* CsKI2O6 (No. 6): DD-RSH-CAM calculated band gap 5.75 eV
* CH8N4O4S (No. 2): rVV10 volume 8.9 Å³ per atom
* Ga3Al3P4As2 (No. 156): r2SCAN+rVV10 hole mass (harmonic mean over directions) 0.277 m_e
* Pb4SnSe3Te2 (No. 160), (11-20) in-plane biaxial strain of -0.75%: PBEsol (remark: doubtful: the gap is so narrow that the bands may be crossed or inverted) calculated band gap 0.07 eV
* B5P2Bi2Sb (No. 160), (11-20) in-plane biaxial strain of -2.4%: PET-OMat-S (machine-learned potential) volume 16.0 Å³ per atom
* LiCoAs2O7 (No. 5): PBE+U magnetic moment 0.00 μB per atom
* Fe3Sn (P63/mmc), -0.5% uniaxial strain along [1-100]: HSE06 calculated band gap 0.00 eV
* TiMnFe2Ir2Al2 (P-4m2): SevenNet-l3i5 (machine-learned potential) formation energy -0.57 eV per atom
* RuIrNi3Al5 (No. 99): PBEsol volume 12.4 Å³ per atom
* Ba2CoAuN (No. 123), (001) in-plane biaxial strain of +0.5%: r²SCAN volume 23.6 Å³ per atom
* TiNbCu8 (No. 83): MACE-MPA-0 (machine-learned potential) elastic constant C44 64.48 GPa, Poisson's ratio (Hill average) 0.363, longitudinal speed of sound in a polycrystal 4.971 km/s, transverse speed of sound in a polycrystal 2.306 km/s, elastic Debye temperature 328.1 K
* Cd3Hg2S3Te2 (I-4m2), -1.2% uniaxial strain along [001]: HSE06 calculated smallest direct gap 0.750 eV, energy relative to the unstrained cell 0.172 meV/atom, uniaxial stress, positive in tension -0.317 GPa